When Hf5MoAl2 in R-3m is calculated with r2SCAN, the ΔEf is -0.15 eV per atom.